Calculated properties

DFT-r2SCAN run on low-density a-InGaZnO4 model with ρ = 5.53 g·cm⁻³, O atom (bonded to 1 In, 1 Ga and 1 Zn; to 1 In, 1 Ga and 2 Zn without the defect; 3.10 Å from the defect) at an O vacancy holding one H (charge -1; as H on metal; the missing O was bonded to 1 In and 2 Zn; nearest metals Zn at 1.2 Å, In at 1.9 Å, Zn at 2.1 Å, Ga at 3.1 Å and Zn at 3.7 Å) (remark: such values missed their lab check; a learned potential made the glass; metals trap two of the electrons, and in HSE06 such forms are almost never as stable as charge +1; includes a lasting rearrangement of the glass) finished: C_Q (e²qQ/h) of ¹⁷O = 4.00 MHz, quadrupole asymmetry parameter η = 0.78